First-principles data

La<sub>4</sub>Sc<sub>2</sub>RuSi<sub>3</sub> (Immm), spin-restricted; r²SCAN; volume 25.2 A^3/atom
Li<sub>2</sub>ZnSiS<sub>4</sub> (I-4); HSE06; net spin moment 0.00 μB per atom
Bi<sub>2</sub>Te<sub>3</sub> (P-3m1); PBE; net spin moment 0.00 μB per atom
SrGdNiO<sub>4</sub> (I4mm), U: 5, valence: 3; r²SCAN+U, with Gd³⁺ and U = 5 eV; energy gap E<sub>g</sub> including the 4f states at the r2SCAN+U level 0.00 eV
NiPtF6 (P-31c); PBE; volumetric mass density 6.22 g/cm3; signed distance to the hull of all other phases (positive above) 16 meV per atom; cohesive energy (E<sub>coh</sub>) 3.64 eV per atom; vs experiment: NiPtF6 (LiSbF6 type, R-3): density 6.35 g/cm³ (powder)
Li3BN2 (I41/amd); r²SCANh; calculated E<sub>g</sub> (direct) 4.53 eV; volumetric mass density 1.80 g/cm3; signed distance to the hull of all other phases (positive above) -198 meV per atom; vs experiment: Li3BN2 (α, tetragonal, P42212): density 1.747 g/cm³ (calculated from X-ray cell)
SrCaFe2O6 (Imm2); r²SCAN+U; volume 11.1 A^3/atom
Ba7O4I6 (C2/m); r²SCAN+rVV10; volumetric mass density 5.11 g/cm3; signed distance to the hull of all other phases (positive above) 97 meV per atom; cohesive energy (E<sub>coh</sub>) 4.55 eV per atom
thortveitite-type Mn<sub>2</sub>P<sub>2</sub>O<sub>7</sub> (C2/m); PBE; volumetric mass density 3.63 g/cm3; cohesive energy (E<sub>coh</sub>) 5.28 eV per atom; vs experiment: density 3.707 g/cm³
Co<sub>7</sub>O<sub>8</sub> (I-4m2); r²SCAN+U; largest site-resolved magnetic moment 2.70 Bohr magnetons; J<sub>s</sub> 0.00 T; energetic preference for ferromagnetism over the lowest-lying alternative ordering -114.8 meV per magnetic atom
P<sub>2</sub>Se<sub>2</sub>S (Cmc2<sub>1</sub>); HSE06; calculated E<sub>g</sub> (direct) 1.95 eV
FeO(OH) (Imm2); r²SCAN; largest site-resolved magnetic moment 3.53 Bohr magnetons; J<sub>s</sub> 0.00 T; energetic preference for ferromagnetism over the lowest-lying alternative ordering -373 meV per magnetic atom; vs experiment: FeO(OH) (α (goethite), Pnma): ordered moment 4 μB (for Fe); FeO(OH) (goethite, Pnma): saturation magnetisation 0.0025 T (weak moment from uncompensated spins at vacancies)